Calculated properties

When an m-HfO2 (100) slab in vacuum (P21/c, 7 cation layers) (without adsorbed species) is calculated with r2SCAN on r2SCAN+rVV10 geometries (remark: not checked against measurements), the surface formation energy (mean of both faces) is 2.18 J/m², the energy with respect to the bulk monoclinic (P21/c) phase is 529.8 meV per cation and the magnitude of the vacuum-level step across the film is 0.23 eV.